Calculated properties

fluorinated silicate glass (SiOF) containing 7 at.% F (Si36F8O68 cell), one Kr atom, at one supercell's bottleneck, ringed by 11 Si and 11 O atoms and centred 2.11 Å from the nearest atom of the empty host, with a closest Kr–O contact of 2.88 Å / rev-vdW-DF2 on r²SCAN+rVV10 geometries (remark: not checked against measurements; the glass is a bond-switching model) / Ea for permeation (highest transition state on the easiest route through the glass vs. the free gas) 1.01 eV / migration barrier from the lowest-energy site to the highest saddle point on the most favorable path through the glass 1.25 eV
the gas-phase dissociation InMe(nBu)⁺ → InMe⁺ + nBu / ωB97M-V//ωB97X-D3(BJ) (remark: not checked against measurements) / D(0 K) 2.83 eV